First-principles data

We ran DFT (r2SCAN) on Ru at the Mo Σ3 (112) symmetric tilt GB with [1-10] tilt axis (bcc) (replacing the most tightly squeezed molybdenum atom, one solute atom for every 0.73 nm²) (remark: this method missed its lab check) and found that its dopant or impurity segregation energy, bulk Mo substitutional site as zero (negative if trapped) is -0.15 eV.